Task: estimate the ωB97M-V//ωB97X-D3(BJ) result for the gas-phase dissociative electron attachment e⁻ + SnMe2(NH2) → SnMe(NH2) + CH3⁻ (remark: not checked against measurements).
Answer: thermochemical threshold E_th(0 K) 1.18 eV

Q: What does ωB97M-V//ωB97X-D3(BJ) give for the gas-phase dissociative electron attachment e⁻ + InMe(hfac) → In(hfac) + CH3⁻ (hfac: hexafluoroacetylacetonato) (remark: not checked against measurements)?
A: The thermochemical threshold E_th(0 K) is 0.63 eV.

Q: What does B2GP-PLYP-D3(BJ)//ωB97X-D3(BJ) give for the electron-attachment-induced cleavage of vapor-phase BH2(NH2) into neutral BH(NH2) and the atomic hydrogen anion (remark: not checked against measurements)?
A: The thermochemical threshold E_th(0 K) is 3.94 eV.

Task: estimate the B2GP-PLYP-D3(BJ)//ωB97X-D3(BJ) result for electron-impact ion-pair formation from gas-phase TiOCl giving TiO⁺ and Cl⁻ (remark: not checked against measurements).
Answer: thermochemical threshold E_th(0 K) 7.88 eV

Task: estimate the B2GP-PLYP-D3(BJ)//ωB97X-D3(BJ) result for the gas-phase dissociative ionization e⁻ + MoOCl(OEt) → MoO(OEt) + Cl⁺ + 2 e⁻ (remark: not checked against measurements).
Answer: thermochemical threshold E_th(0 K) 17.26 eV

Q: What does B2GP-PLYP-D3(BJ)//ωB97X-D3(BJ) give for the gas-phase dissociative ionization e⁻ + BCl2(OEt) → BCl(OEt) + Cl⁺ + 2 e⁻ (remark: not checked against measurements)?
A: The thermochemical threshold E_th(0 K) is 17.96 eV.

Q: What does CCSD(T)//ωB97X-D3(BJ) give for the gas-phase dissociative ionization e⁻ + SnHF2 → SnHF + F⁺ + 2 e⁻ (remark: not checked against measurements)?
A: The thermochemical threshold E_th(0 K) is 20.81 eV.

Q: What does PBE0-D3(BJ)//ωB97X-D3(BJ) give for the gas-phase dissociative ionization e⁻ + InH(NH3) → In(NH3)⁺ + H + 2 e⁻ (remark: not checked against measurements)?
A: The thermochemical threshold E_th(0 K) is 7.41 eV.

Q: What does r²SCAN-D4//ωB97X-D3(BJ) give for the gas-phase dissociative electron attachment e⁻ + PdCp(allyl) → Pd(allyl) + Cp⁻ (remark: not checked against measurements)?
A: The thermochemical threshold E_th(0 K) is 1.56 eV.

Task: estimate the B2GP-PLYP-D3(BJ)//ωB97X-D3(BJ) result for the reaction Mn(OH)(CO)3(g) + e⁻ → Mn(CO)3⁻(g) + OH(g) (remark: not checked against measurements; the double hybrid and the other functionals disagree; a ground state's spin is unsure).
Answer: thermochemical threshold E_th(0 K) 4.54 eV

Q: What does ωB97M-V//ωB97X-D3(BJ) give for the gas-phase ion-pair formation e⁻ + Nb(NtBu)(NEt2) → Nb(NEt2)⁺ (rearranged) + NtBu⁻ + e⁻ (remark: not checked against measurements; a ground state's spin is unsure)?
A: The thermochemical threshold E_th(0 K) is 10.34 eV.

Task: estimate the ωB97M-V//ωB97X-D3(BJ) result for the gas-phase dissociative ionization e⁻ + Ti(iPr)Cl3 → TiCl3 + iPr⁺ + 2 e⁻ (remark: not checked against measurements).
Answer: thermochemical threshold E_th(0 K) 9.12 eV

Q: What does ωB97M-V//ωB97X-D3(BJ) give for the gas-phase dissociative electron attachment e⁻ + GaMe2(dmp) → GaMe(dmp)⁻ + CH3 (dmp: 3-dimethylaminopropyl) (remark: not checked against measurements)?
A: The thermochemical threshold E_th(0 K) is 2.85 eV.

Task: estimate the r²SCAN-D4//ωB97X-D3(BJ) result for the gas-phase dissociative ionization e⁻ + ZnMe(O2CH) → Zn(O2CH) + CH3⁺ + 2 e⁻ (remark: not checked against measurements).
Answer: thermochemical threshold E_th(0 K) 13.06 eV

Task: estimate the PBE0-D3(BJ)//ωB97X-D3(BJ) result for the gas-phase DI process e⁻ + CoI(CO) → 2e⁻ + CoI⁺ + CO (remark: not checked against measurements; an electronic state is unsure).
Answer: thermochemical threshold E_th(0 K) 10.02 eV

Q: What does CCSD(T)//ωB97X-D3(BJ) give for the gas-phase DI process e⁻ + Rh(CO)(PH3) → 2e⁻ + Rh(PH3)⁺ + CO (remark: not checked against measurements)?
A: The thermochemical threshold E_th(0 K) is 8.68 eV.